First-principles data

Crystal, Symmetry, System, Method, Remark, Result
ClO2SbZn, P4mm, -, r2SCAN+D4, -, total magnetic moment per atom 0.0 μB per atom
10^19 cm⁻³ Ga-doped Ge–25 at.% Si grown at a temperature of 900 °C, -, -, r2SCAN, an upper limit, decimal logarithm of the compensation charge density in cm⁻³ 12
GeRh2Sb, P21/c, -, r2SCAN meta-GGA, -, crystal density 9.86 g/cm3; energy relative to competing phases -29 meV/atom; E_coh per atom 4.90 eV/atom; total DOS at the Fermi energy 0.20 per eV per atom
ClIn, P4/nmm, (101) surface plane, r2SCAN+rVV10, -, surface energy 0.2 J m-2
"Si: the Si(001) surface with 2 C and 1 O added, structure f3a5b4", -, -, PBEsol, -, energy difference ΔE with respect to the starting configuration -0.76 eV
BiLaRh, Pnma, -, r2SCAN meta-GGA, -, crystal density 10.09 g/cm3; energy relative to competing phases 37 meV/atom; E_coh per atom 4.74 eV/atom; total DOS at the Fermi energy 0.89 per eV per atom
AgCl4Li3, R3m, -, r2SCAN meta-GGA, -, formation energy from the elements -1.6 eV/atom
InO4Rb2Sc, C2/m, -, r2SCAN meta-GGA, -, formation energy from the elements -2.3 eV/atom
AgGaS4Zn2, I-4, -, r2SCAN+rVV10, -, volume per atom 20 Å³ per atom
AuHf, P4/nmm, (110) surface plane, DFT (PBE), -, surface energy 1.4 J m-2
AlAsO4, R32, -, r2SCAN+rVV10, -, electron density-of-states effective mass 0.65 mₑ; smallest principal value of the conduction-band effective mass tensor 0.65 mₑ; m*e along the heaviest axis 0.67 mₑ; energy separation to the next conduction band at the CBM 1.83 eV; hole DOS mass 19.99 mₑ; smallest principal effective mass of holes 14.04 mₑ
I4PbSn, C2/m, -, r2SCAN+rVV10, -, volume per atom 42 Å³ per atom
BaCaRh4, F-43m, -, DFT (PBE), -, volume per atom 19 Å³ per atom
La2ThC2, P-3m1, -, r2SCAN+rVV10, -, volume per atom 25 Å³ per atom
MgTaB4, P6/mmm, -, "r2SCAN, with faces that PET-OMat relaxed and DFT didn't", -, "E_form (5 nm NP, MLFF-only slab relaxation) -0.346 eV/atom"
CLaRu3, Pm-3m, (110) surface plane, r2SCAN meta-GGA, -, surface energy 1.9 J m-2
Al12Os, Im-3, (110) surface plane, r2SCAN meta-GGA, -, workfunction 4.2 eV
Chevrel-phase Mo3Se4, -, -, r2SCAN+rVV10, -, formation energy from the elements -0.6 eV/atom
NThTl, P4/nmm, -, r2SCAN meta-GGA, -, weighted surface energy of the Wulff shape 0.82 J m-2; area fraction of the dominant facet family in the Wulff shape 44 %; degree of flatness of the equilibrium particle shape 1.16; elongation of the Wulff shape 1; formation energy of a 5 nm nanoparticle -1.103 eV/atom
O7Si2W, P2, (10-1) surface plane, r2SCAN+rVV10, -, surface energy 0.5 J m-2
KNbO2, P63/mmc, -, r2SCAN meta-GGA, -, weighted surface energy of the Wulff shape 0.82 J m-2; area fraction of the dominant facet family in the Wulff shape 48 %; degree of flatness of the equilibrium particle shape 1.96; elongation of the Wulff shape 1; formation energy of a 5 nm nanoparticle -2.232 eV/atom
LaLuS2Se, Pnma, -, r2SCAN meta-GGA, -, total magnetic moment per atom 0.0 μB per atom
F2LiNa, R-3m, (10-14) surface plane, r2SCAN meta-GGA, -, ionization energy 7.4 eV
"SiO2: α-quartz with 2 C, 1 O and 2 H added, structure 61fada", -, -, PBEsol, -, energy difference ΔE with respect to the starting configuration -8.25 eV